Simulation summary

compound & symmetry & case & method & theoretical E$_{gap}$ [eV] \\
\hline
CoFe$_{5}$Rh$_{2}$ & #139 & ε$_{biax}$ = -1.5% in the (001) plane & DFT-r2SCAN & 0.0 \\